First-principles data

Pt3Rh12Cr (P4/mmm) by r²SCAN => total magnetic moment per atom 0.0 Bohr magnetons per atom
PtAg2NaCl8 (P2/m) by r2SCAN+rVV10 => total magnetic moment per atom 0.0 Bohr magnetons per atom
HfNpSe4 (Imma) by r2SCAN+rVV10 => total magnetic moment per atom 0.0 Bohr magnetons per atom
Co7Fe9 (Pm-3m) by r²SCAN => total magnetic moment per atom 2.4 Bohr magnetons per atom
Y3FeAl3Ge2 (P-62m) by r²SCAN => total magnetic moment per atom 0.0 Bohr magnetons per atom
MgLa2Ba (P4mm) by r²SCAN => total magnetic moment per atom 0.2 Bohr magnetons per atom
Cs3Mo6O38P10 (P-1) by r2SCAN+U => total magnetic moment per atom 0.2 Bohr magnetons per atom
Cr2Eu2O7 (C2/m) by r2SCAN+U => total magnetic moment per atom 1.5 Bohr magnetons per atom
Am2BaK2O7 (I4/mmm) by r²SCAN => total magnetic moment per atom 0.0 Bohr magnetons per atom
CuICl (P-1) by r2SCAN+rVV10 => total magnetic moment per atom 0.0 Bohr magnetons per atom
CuGa2Se4O12 (P2_1/c) by r2SCAN+rVV10 => total magnetic moment per atom 0.0 Bohr magnetons per atom
K2CuP2O7 (P-421m) by r2SCAN+U => total magnetic moment per atom 0.0 Bohr magnetons per atom
MnAg2Au5 (I4/mmm) by r²SCAN => total magnetic moment per atom 0.0 Bohr magnetons per atom
CoMn3 (P4/mmm) by r²SCAN => total magnetic moment per atom 1.3 Bohr magnetons per atom
VRaSi2O7 (I4/mmm) by r2SCAN+U => total magnetic moment per atom 0.0 Bohr magnetons per atom
KNaWBr6 (P-31c) by r2SCAN+U+rVV10 => total magnetic moment per atom 0.2 Bohr magnetons per atom
PuYBaO6 (P-31c) by r2SCAN+U => total magnetic moment per atom 0.1 Bohr magnetons per atom
TiHfSc2As4 (P2/m) by r²SCAN => total magnetic moment per atom 0.0 Bohr magnetons per atom
Pt2Pd8Mn (C2/m) by r²SCAN => total magnetic moment per atom 0.6 Bohr magnetons per atom
NiNpCl6 (P-31m) by r2SCAN+U+rVV10 => total magnetic moment per atom 0.0 Bohr magnetons per atom
CrHg2Cs2Br4 (I4/mmm) by r2SCAN+rVV10 => total magnetic moment per atom 0.0 Bohr magnetons per atom
C5H8BrCuF2NO2 (P2_1/m) by r2SCAN+rVV10 => total magnetic moment per atom 0.0 Bohr magnetons per atom
NpLa2O6 (C2/m) by r2SCAN+U => total magnetic moment per atom 0.1 Bohr magnetons per atom
AlMn4Hf (F-43m) by r²SCAN => total magnetic moment per atom 0.0 Bohr magnetons per atom